Computed values

compound	space group	method	result
cubic In₇Au	Fm3̄m, #225	DFT (r2SCAN)	interband contribution to ε2 at 0.5 eV 143; interband contribution to ε2 at 0.75 eV 76; interband contribution to ε2 at 1 eV 44; interband contribution to ε2 at 1.25 eV 33; interband contribution to ε2 at 1.5 eV 34; interband contribution to ε2 at 2 eV 16
Y4RuAl12	Im-3m	DFT (r2SCAN)	interband contribution to ε2 at 0.5 eV 70; interband contribution to ε2 at 0.75 eV 40; interband contribution to ε2 at 1 eV 36; interband contribution to ε2 at 1.25 eV 34; interband contribution to ε2 at 1.5 eV 24; interband contribution to ε2 at 2 eV 22
orthorhombic NbTaZr₂Ge₂	Immm, #71	DFT (r2SCAN)	interband contribution to ε2 at 0.5 eV 36; interband contribution to ε2 at 0.75 eV 32; interband contribution to ε2 at 1 eV 33; interband contribution to ε2 at 1.25 eV 30; interband contribution to ε2 at 1.5 eV 26; interband contribution to ε2 at 2 eV 23
orthorhombic AlGa₂Au₃	Pmmn, #59	DFT (r2SCAN)	interband contribution to ε2 at 3 eV 15; interband contribution to ε2 at 5 eV 4.2
Ti8FeCo2	C2/m	DFT (r2SCAN)	interband contribution to ε2 at 3 eV 23; interband contribution to ε2 at 5 eV 8.7
PtAl4Ge	P4/mmm	DFT (r2SCAN)	interband contribution to ε2 at 0.5 eV 55; interband contribution to ε2 at 0.75 eV 38; interband contribution to ε2 at 1 eV 16; interband contribution to ε2 at 1.25 eV 8.2; interband contribution to ε2 at 1.5 eV 8.1; interband contribution to ε2 at 2 eV 9.5
Ni2AgGa2	P4/mbm	DFT (r2SCAN)	interband contribution to ε2 at 3 eV 11; interband contribution to ε2 at 5 eV 11
rhombohedral Pd₂Co₃AgSe₈	R3m, #160	DFT (r2SCAN)	interband contribution to ε2 at 3 eV 11; interband contribution to ε2 at 5 eV 4.2
orthorhombic Rh₅Ti₂Si	Pbam, #55	DFT (r2SCAN)	interband contribution to ε2 at 3 eV 35; interband contribution to ε2 at 5 eV 9.8
tetragonal AuAgBaSb₂	I4̄m2, #119	r²SCAN+rVV10	interband contribution to ε2 at 3 eV 14; interband contribution to ε2 at 5 eV 5.1
orthorhombic AuLaSi₂	Cmcm, #63	DFT (r2SCAN)	interband contribution to ε2 at 3 eV 15; interband contribution to ε2 at 5 eV 7.9
Mg6AgSn	P4/mmm	DFT (r2SCAN)	interband contribution to ε2 at 0.5 eV 114; interband contribution to ε2 at 0.75 eV 56; interband contribution to ε2 at 1 eV 44; interband contribution to ε2 at 1.25 eV 36; interband contribution to ε2 at 1.5 eV 31; interband contribution to ε2 at 2 eV 18
tetragonal In₂AgPt₂Mg₅	P4/mbm, #127	DFT (r2SCAN)	interband contribution to ε2 at 0.5 eV 164; interband contribution to ε2 at 0.75 eV 102; interband contribution to ε2 at 1 eV 59; interband contribution to ε2 at 1.25 eV 34; interband contribution to ε2 at 1.5 eV 23; interband contribution to ε2 at 2 eV 12
ScZnIn2	Cmcm	DFT (r2SCAN)	interband contribution to ε2 at 0.5 eV 48; interband contribution to ε2 at 0.75 eV 42; interband contribution to ε2 at 1 eV 45; interband contribution to ε2 at 1.25 eV 51; interband contribution to ε2 at 1.5 eV 40; interband contribution to ε2 at 2 eV 30
monoclinic Sc₄SiTeSe₂	P2/m, #10	DFT (r2SCAN)	interband contribution to ε2 at 0.5 eV 10; interband contribution to ε2 at 0.75 eV 4.4; interband contribution to ε2 at 1 eV 6.9; interband contribution to ε2 at 1.25 eV 11; interband contribution to ε2 at 1.5 eV 10; interband contribution to ε2 at 2 eV 11
monoclinic Cu₂Ni₄La₃	C2/m, #12	DFT (r2SCAN)	interband contribution to ε2 at 0.5 eV 59; interband contribution to ε2 at 0.75 eV 31; interband contribution to ε2 at 1 eV 26; interband contribution to ε2 at 1.25 eV 28; interband contribution to ε2 at 1.5 eV 31; interband contribution to ε2 at 2 eV 24
tetragonal AlMg₄La₁₅	P4/mmm, #123	DFT (r2SCAN)	interband contribution to ε2 at 3 eV 7.9; interband contribution to ε2 at 5 eV 3.8
La3Pd4Ge2	C2/m	DFT (r2SCAN)	interband contribution to ε2 at 0.5 eV 71; interband contribution to ε2 at 0.75 eV 45; interband contribution to ε2 at 1 eV 28; interband contribution to ε2 at 1.25 eV 26; interband contribution to ε2 at 1.5 eV 25; interband contribution to ε2 at 2 eV 12
monoclinic Hf₄CN₂	C2/m, #12	DFT (r2SCAN)	interband contribution to ε2 at 0.5 eV 28; interband contribution to ε2 at 0.75 eV 28; interband contribution to ε2 at 1 eV 24; interband contribution to ε2 at 1.25 eV 20; interband contribution to ε2 at 1.5 eV 16; interband contribution to ε2 at 2 eV 15
YScAg	I4mm	DFT (r2SCAN)	interband contribution to ε2 at 0.5 eV 54; interband contribution to ε2 at 0.75 eV 31; interband contribution to ε2 at 1 eV 21; interband contribution to ε2 at 1.25 eV 21; interband contribution to ε2 at 1.5 eV 16; interband contribution to ε2 at 2 eV 18
Zr2Ni14Si3	R-3m	DFT (r2SCAN)	interband contribution to ε2 at 0.5 eV 129; interband contribution to ε2 at 0.75 eV 76; interband contribution to ε2 at 1 eV 58; interband contribution to ε2 at 1.25 eV 45; interband contribution to ε2 at 1.5 eV 34; interband contribution to ε2 at 2 eV 21
rhombohedral Pb₂AsI	R3̄m, #166	r²SCAN+rVV10	interband contribution to ε2 at 0.5 eV 1.1; interband contribution to ε2 at 0.75 eV 1.9; interband contribution to ε2 at 1 eV 3.2; interband contribution to ε2 at 1.25 eV 5.8; interband contribution to ε2 at 1.5 eV 9.3; interband contribution to ε2 at 2 eV 18
orthorhombic GaIr₅Hf₂	Pbam, #55	DFT (r2SCAN)	interband contribution to ε2 at 3 eV 26; interband contribution to ε2 at 5 eV 14
monoclinic Y₆As₂P₃Te	C2/m, #12	DFT (r2SCAN)	interband contribution to ε2 at 3 eV 9.2; interband contribution to ε2 at 5 eV 9.2